First-principles data

| Crystal | System | Theory | Remark | ΔH$_{r}$ at 298 K [eV] |
|---|---|---|---|---|
| the reaction Rh(acac)3(g) + 3/2 Si2H6(g) → Rh(s) + 3 SiH3OC(CH3)(CHC(CH3)(O))(g) | acac: acetylacetonate | ωB97M-V with measured sublimation enthalpies | this method missed its lab check | -2.33 |
| reaction Ti(CH3CH(CH3)O)4(g) + Si2H6(g) → TiSi2(s) + 4 CH3C(CH3)O(g) + 5 H2(g) | - | ωB97M(2) with measured sublimation enthalpies and rev-vdW-DF2's formation energy of the solid | the same calculation in ωB97M-V missed its lab check | 4.18 |
| reaction Ni(dmap)2(g) + Si2H6(g) → NiSi2(s) + CH3N(CH3)CH2C(CH3)O(g) + CH3CHCH2(g) + CH3NCH2(g) + 3 H2(g) + H2O(g) | dmap: 1-dimethylamino-2-propoxide | CCSD(T) with measured sublimation enthalpies and rev-vdW-DF2's formation energy of the solid | - | 0.03 |
| reaction MoO2I2(g) + H2O(g) → Mo(s) + 3/2 O2(g) + 2 HI(g) | - | ωB97M-V with measured sublimation enthalpies | this method missed its lab check | 6.19 |
| reaction Ru(dmbd)(CO)3(g) + 6 NH3(g) → Ru(s) + 6 HCN(g) + 3 CO(g) + 11 H2(g) | dmbd: 2,3-dimethylbutadiene | CCSD(T) with measured sublimation enthalpies | - | 12.42 |
| reaction 1/2 [RuF5]2(g) + 3/4 Si3H8(g) → RuSi(s) + 5/4 SiF4(g) + 3 H2(g) | - | ωB97M(2) with measured sublimation enthalpies and rev-vdW-DF2's formation energy of the solid | the same calculation in ωB97M-V missed its lab check | -12.81 |
| the reaction Ir(EtCp)(cod)(g) + 9/2 CH3CH(CH3)OH(g) → Ir(s) + 9/2 CH3C(CH3)O(g) + 15/2 C2H4(g) | cod: 1,5-cyclooctadiene | CCSD(T) with measured sublimation enthalpies | - | 5.39 |
| reaction MoO2Cl2(g) + 8 SiHCl3(g) → MoSi2(s) + 3 SiCl4(g) + 2 SiCl3OH(g) + SiCl2(g) + 6 HCl(g) | - | ωB97M-V with measured sublimation enthalpies and rev-vdW-DF2's formation energy of the solid | this method missed its lab check | 0.01 |
| reaction 2 RuCp2(g) + 6 SiH3Cl(g) → Ru2Si3(s) + 3 SiCl2(g) + 10 C2H2(g) + 9 H2(g) | - | ωB97M(2) with measured sublimation enthalpies and rev-vdW-DF2's formation energy of the solid | the same calculation in ωB97M-V missed its lab check | 21.21 |
| reaction Cu(dmap)2(g) + 4 AlH3(N(CH3)3)(g) → CuAl2(s) + 2 AlH2(dmap)(g) + 4 N(CH3)3(g) + 4 H2(g) | dmap: 1-dimethylamino-2-propoxide | ωB97M-V with measured sublimation enthalpies and rev-vdW-DF2's formation energy of the solid | this method missed its lab check | -3.07 |
| the reaction Ni(CO)4(g) + Al(CH3)3(g) → NiAl(s) + 3/2 C2H6(g) + 4 CO(g) | - | ωB97M-V with measured sublimation enthalpies and rev-vdW-DF2's formation energy of the solid | this method missed its lab check | -1.18 |
| reaction Ti(N(CH3)2)4(g) + 3 Al(CH3)3(g) + 5/2 H2(g) → Al3Ti(s) + 4 CH3NCH2(g) + 9 CH4(g) | - | CCSD(T) with measured sublimation enthalpies and rev-vdW-DF2's formation energy of the solid | - | -0.89 |
| the reaction Co(acac)2(g) + Si2H6(g) → CoSi2(s) + 3 C2H2(g) + 4 CO(g) + 7 H2(g) | acac: acetylacetonate | ωB97M(2) with measured sublimation enthalpies and rev-vdW-DF2's formation energy of the solid | the same calculation in ωB97M-V missed its lab check | 8.78 |
| reaction 2 Ni(PF3)4(g) + SiH3N(CH3)2(g) → Ni2Si(s) + 8 PF3(g) + CH3NCH2(g) + 2 H2(g) | - | ωB97M-V with measured sublimation enthalpies and rev-vdW-DF2's formation energy of the solid | this method missed its lab check | 1.66 |
| reaction 5 Al(C2H5)3(g) + 4 Ti(CH3)Cl3(g) → TiAl(s) + 4 Al(C2H5)2(CH3)(g) + 3 TiCl4(g) + 7/2 C2H4(g) + 7/2 C2H6(g) | - | ωB97M-V with measured sublimation enthalpies and rev-vdW-DF2's formation energy of the solid | this method missed its lab check | -0.50 |